Compound	Symmetry	System	Functional	Remark	Result	experiment
Hf2TiO5	Cmc21	at 6 GPa	DFT-r2SCAN	-	largest spin moment on one atom 1.277 μB	-
InFeGaF₆	C2	spin-parallel state	HISS	-	largest spin moment on one atom 3.504 μB	-
LaIrSbO₆	P-31c	-	PBEsol+SOC	-	largest spin moment on one atom 0.116 μB; largest orbital moment on one atom, in size 0.159 μB	-
BaFePtO₆	P-31c	spins antiparallel between neighbouring (0001) planes	DFT-HSE06	-	largest spin moment on one atom 2.814 μB	-
ErTi2Ga4	I4/mmm	-	MS-B86bl	-	largest spin moment on one atom 2.742 μB	-
CuCr5Se8	F-43m	-	DFT-HSE06	-	largest spin moment on one atom 3.622 μB	-
C16H28CuN2O2	C2/c	-1.5% biaxial strain in the (100) plane	r2SCAN+D3(BJ)	-	largest spin moment on one atom 0.614 μB; energy relative to the unstrained cell 0.053 meV/atom; mean in-plane stress, positive in tension -0.153 GPa	-
PbMn₂F₆	P-31m	-	WC	-	largest spin moment on one atom 4.588 μB	-
KU2S6	Immm	-	DFT-HSE06	-	largest spin moment on one atom 1.802 μB	-
BaCrMoO₆	Cm	-	DFT-HSE06	-	largest spin moment on one atom 1.834 μB	-
PbMn₄Se₂Te₃	I-4m2	-	AM05	-	largest spin moment on one atom 4.756 μB	-
CuAlF6	R-3	-	DFT-HSE06	-	largest spin moment on one atom 1.274 μB	-
CsTmO₂	R-3m	in the RbTmO₂ lattice	DFT-r2SCAN	-	largest spin moment on one atom 1.893 μB	-
ludlamite H₈Fe₃P₂O₁₂	-	-	DFT-r2SCAN	-	largest spin moment on one atom 3.546 μB	ordered moment = 4.6 μB (for Fe, neutron diffraction)
TiTaV₂O₆	R3	-	DFT-r2SCAN	-	largest spin moment on one atom 2.406 μB	-
TaFeTe2	P3m1	spins parallel	PBEsol+SOC	-	largest spin moment on one atom 0.955 μB; largest orbital moment on one atom, in size 0.033 μB	-
IrF₄	Fdd2	pressurized to 2.5 GPa	DFT-HSE06	-	largest spin moment on one atom 0.737 μB	-
Ca₂OsBiO₆	R-3	(0001) in-plane biaxial strain of -3%	DFT-r2SCAN	-	largest spin moment on one atom 2.141 μB; median energy of the optical transitions 5.164 eV; energy relative to the unstrained cell 23.67 meV/atom; mean in-plane stress, positive in tension -9.012 GPa	-
NpO2F2	R-3m	-	LDA+U	-	largest spin moment on one atom 1.133 μB	-
H₄FeO₂Br₂	C2/m	-	DFT-PBEsol	-	largest spin moment on one atom 3.248 μB	-
Ag₂MoBr₆	R-3	-0.5% strain applied along the [11-20] axis	DFT-HSE06	-	largest spin moment on one atom 1.854 μB	-
Ag₃Mn₃VS₈	R-3m	-	DFT-HSE06	-	largest spin moment on one atom 3.948 μB	-
FeGaO₄	I4₁md	-	HSE12s	-	largest spin moment on one atom 3.115 μB	-
Mn3AsCl2Br	Pm	-1.5% biaxial strain in the (010) plane, other dimensions held	DFT-HSE06	-	largest spin moment on one atom 4.542 μB	-
VS₂	P-3m1	in the SeS₂ lattice	sX-LDA	-	largest spin moment on one atom 1.700 μB	-
cubic K₂ReCl₆	-	-	DFT-r2SCAN	not the ground state	largest spin moment on one atom 2.487 μB; median energy of the optical transitions 9.159 eV	ordered moment = 2.6 μB (for Re, 4.2 K)
La₃MnAlS₇	P6₃	spins antiparallel between neighbouring (0001) planes	DFT-PBEsol	-	largest spin moment on one atom 3.895 μB; energy relative to the ferromagnetic start -207.6 meV per Mn atom	-
BaMoPO₆	P312	-	WC	-	largest spin moment on one atom 0.738 μB	-
V₂MoS₆	P-6m2	-	DFT-HSE06	-	largest spin moment on one atom 1.148 μB	-
Na₂ScTiO₄	P2/m	ε_biax = +2.4% in the (001) plane, all other strains zero	DFT-r2SCAN	-	largest spin moment on one atom 0.844 μB; energy relative to the unstrained cell 0.063 meV/atom; mean in-plane stress, positive in tension 5.687 GPa	-
CoI2	-	sheet	MS2	-	largest spin moment on one atom 2.436 μB	-
CrGaB₂O₆	R-3	spin-parallel state	DFT-r2SCAN	-	largest spin moment on one atom 2.881 μB	-